r²SCAN predicts that CoHSiZr (space group P4/nmm) has a bulk modulus of 174 GPa.

r²SCAN predicts that arsenopyrite-type P2Rh (space group P2_1/c) has a bulk modulus of 181 GPa.